HfAg3LiTe4 (P-43m, cubic) was studied in r²SCAN+rVV10, where its net moment equals 0.0 μB/atom. Within r²SCAN, Ti2C (P63mc) (no spin) is found to have an energy of formation of -0.7 eV/atom.